| formula | case | method | remark | energy of the crystal that it was cut from relative to the bulk monoclinic (P21/c) phase [meV per cation] |
|---|---|---|---|---|
| free-standing Hf0.5Zr0.5O2 slab (parent phase: tetragonal P42/nmc, orientation: (100), cation layers: 8) | hkl relative to a 3.6 Å × 3.6 Å × 5.2 Å cell, alternating Hf and Zr cation planes, each surface covered with 1 HF per 37 Å² cell | PBEsol on r2SCAN+rVV10 geometries | not checked against measurements | 106.7 |